Calculated properties

Formula & Case & Functional & Remark & Result \\
\hline
substrate-free HfO$_2$ film with a thickness of 5 cation layers, cut parallel to the (111) plane of the polar Pca21 crystal & polarization axis c, -1.5% applied biaxial strain, 1 OH⁻ bound to the positively poled surface and as many H⁺ to the negatively poled one per 44 Å² cell & r2SCAN+rVV10 & not checked against measurements & ECoN in cation layer 1 (numbered from the positive face of the polarization) 6.1; ECoN in cation layer 2 (numbered from the positive face of the polarization) 6.8; ECoN in cation layer 3 (numbered from the positive face of the polarization) 6.8; ECoN in cation layer 4 (numbered from the positive face of the polarization) 6.8; ECoN in cation layer 5 (numbered from the positive face of the polarization) 5.9 \\
a free-standing (110) film of 3 cation layers cut from polar orthorhombic (Pca21) ZrO2 & polar axis c, bare & r2SCAN+rVV10 & not checked against measurements; the film left that phase as it relaxed, and what it became depends on the search & effective coordination number in cation layer 1 from the surface, averaged over both faces 4.9; effective coordination number in cation layer 2 from the surface, averaged over both faces 5.8 \\
free-standing α-Ga$_2$O$_3$(10$\bar{1}$0) slab (corundum, R$\bar{3}$c) with 6 cation layers & Miller indices referred to a 5.0 × 5.0 × 13.4 Å cell, clean surface & r2SCAN+rVV10 & not checked against measurements & effective coordination number in cation layer 1 from the surface, averaged over both faces 3.8; effective coordination number in cation layer 2 from the surface, averaged over both faces 5.4; effective coordination number in cation layer 3 from the surface, averaged over both faces 5.3 \\
substrate-free Hf$_{0.5}$Zr$_{0.5}$O$_2$ film with a thickness of 8 cation layers, cut parallel to the (011) plane of the polar Pca21 crystal & polar c axis, alternating Hf and Zr planes, 1 O per 37 Å² cell on each surface replaced by 2 F apiece, surfaces labeled by the as-cut polarization & r2SCAN+rVV10 & not checked against measurements; the film left that phase as it relaxed, and what it became depends on the search & ECoN in cation layer 1 (numbered from the positive face of the polarization) 5.7; ECoN in cation layer 2 (numbered from the positive face of the polarization) 6.9; ECoN in cation layer 3 (numbered from the positive face of the polarization) 6.3; ECoN in cation layer 4 (numbered from the positive face of the polarization) 6.4; ECoN in cation layer 5 (numbered from the positive face of the polarization) 6.0; ECoN in cation layer 6 (numbered from the positive face of the polarization) 6.2 \\